HSE06 hybrid DFT gives Sc<sub>4</sub>SnSbTe<sub>2</sub> (space group P2/m) (using the Sc<sub>4</sub>SnAsTe<sub>2</sub> cell parameters) a N(E) within ~0.2 eV of E<sub>F</sub> of 0.264 states/eV per atom.
r2SCAN+D3(BJ) gives PdO<sub>2</sub>F<sub>5</sub> (space group P1) (under 1 GPa) a N(E) within ~0.2 eV of E<sub>F</sub> of 0.678 states/eV per atom.
DFT (PBEsol) gives Ru<sub>7</sub>RhNi<sub>2</sub> (space group P3m1) a N(E) within ~0.2 eV of E<sub>F</sub> of 1.004 states/eV per atom.
BEEF-vdW gives AuSnBi (space group F-43m) a N(E) within ~0.2 eV of E<sub>F</sub> of 0.447 states/eV per atom, a mean Fermi velocity ⟨v<sub>F</sub>⟩ of 6.965 10⁵ m/s and an E − E(I4mm) of -27.04 meV/atom.
AM05 gives In<sub>3</sub>BN<sub>2</sub>P<sub>2</sub> (space group P3m1) a N(E) within ~0.2 eV of E<sub>F</sub> of 0.101 states/eV per atom.
HSE06 hybrid DFT gives PdCu8 (space group I4/mmm) (remark: doubtful: the k-mesh, or the interpolation on it, may be too coarse) a N(E) within ~0.2 eV of E<sub>F</sub> of 0.209 states/eV per atom.
r2SCAN meta-GGA gives Sc4ZrN5 (space group I4/m) a N(E) within ~0.2 eV of E<sub>F</sub> of 0.142 states/eV per atom.
r2SCAN meta-GGA predicts that V<sub>6</sub>MoFe (space group P4/mmm) (+0.8% equibiaxial strain in (001)) has a N(E) within ~0.2 eV of E<sub>F</sub> of 1.003 states/eV per atom, a strain-induced change in total energy of 2.081 meV/atom and a mean biaxial stress (tension positive) of 2.878 GPa.
DFT (PBEsol) predicts that BaMn3O4 (space group Cmmm) has a N(E) within ~0.2 eV of E<sub>F</sub> of 0.432 states/eV per atom, a degree of spin polarisation around E<sub>F</sub> of -46.74 % and a maximum atom-resolved spin moment of 3.476 μB.
HSE06 hybrid DFT predicts that Pd<sub>6</sub>SbTe<sub>2</sub> (space group I4mm) has a N(E) within ~0.2 eV of E<sub>F</sub> of 0.331 states/eV per atom.
PBEsol+SOC gives Y<sub>2</sub>CuO<sub>4</sub> (space group I4/mmm) a N(E) within ~0.2 eV of E<sub>F</sub> of 0.098 states/eV per atom.
r2SCAN meta-GGA gives NdCuIn<sub>3</sub> (space group I4mm) a N(E) within ~0.2 eV of E<sub>F</sub> of 1.071 states/eV per atom, a degree of spin polarisation around E<sub>F</sub> of 68.71 % and a maximum atom-resolved spin moment of 2.946 μB.
LDA (VWN) predicts that Lu<sub>2</sub>Pt<sub>3</sub>Pd<sub>3</sub> (space group Pmmm) has a N(E) within ~0.2 eV of E<sub>F</sub> of 0.784 states/eV per atom.
DFT (PBEsol) predicts that HfCo<sub>5</sub> (space group F-43m) has a N(E) within ~0.2 eV of E<sub>F</sub> of 1.275 states/eV per atom, a degree of spin polarisation around E<sub>F</sub> of -69.92 %, a shear modulus (VRH average) of 86.92 GPa, a Hill-averaged Young's modulus of 229.6 GPa, a stiffness matrix element C11 of 314.3 GPa and a stiffness matrix element C12 of 163.1 GPa.
r2SCAN meta-GGA gives Pt6IrFe (space group I4/mmm, No. 139) ((001)-plane biaxial strain: +2%, cell clamped out of plane) a N(E) within ~0.2 eV of E<sub>F</sub> of 0.773 states/eV per atom, a degree of spin polarisation around E<sub>F</sub> of 10.26 %, a maximum atom-resolved spin moment of 3.545 μB, a strain-induced change in total energy of 21.15 meV/atom and a mean biaxial stress (tension positive) of 10.71 GPa.
r2SCAN meta-GGA predicts that AgAu4PdSn2 (space group Pmm2) has a N(E) within ~0.2 eV of E<sub>F</sub> of 0.303 states/eV per atom.